DFT results

(11-20)-oriented rhombohedral NaLuPo2 surface in R-3m, 6.6 Å thick
functional: PBEsol+D3
calculated minimum direct band gap: 0.535 eV